Simulation summary

[DFT-LDA] RuRhCo2Al4 [I4/mmm]: density of states N(E) averaged over approximately EF ± 0.2 eV = 0.286 states/eV per atom
[vdW-DF3-opt1] CrB-type ScSi [Cmcm, #63], +2% biaxial strain in the (100) plane: density of states N(E) averaged over approximately EF ± 0.2 eV = 0.585 states/eV per atom, average Fermi velocity = 3.923 10⁵ m/s
[BEEF-vdW] barium cobalt copper nitride (Ba2CoCuN) [P4/mmm, #123]: density of states N(E) averaged over approximately EF ± 0.2 eV = 0.503 states/eV per atom, Hill-averaged shear modulus GH = 28.00 GPa, Young's modulus (Voigt–Reuss–Hill average) = 71.56 GPa, second-order elastic constant C11 = 94.50 GPa, second-order elastic constant C12 = 22.33 GPa, second-order elastic constant C13 = 17.51 GPa
[GGA-PBEsol] Co-Pd compound CoPd3 [P4/nmm, #129]: density of states N(E) averaged over approximately EF ± 0.2 eV = 1.432 states/eV per atom, spin polarization near EF = -28.41 %, spin-orbit-induced magnetic anisotropy energy (positive for an easy axis) = -0.005 meV/atom, MAE per unit volume (positive for easy-axis anisotropy) = -0.062 MJ/m³, μ_orb of the most magnetic element = 0.084 μB [observed: Co0.25Pd0.75 (alloy, Fm-3m): magnetic anisotropy constant = 0.07 MJ/m³ (perpendicular film anisotropy Ku = MsHk/2, 50 nm sputtered film on MgO seed, nominal composition, approximate)]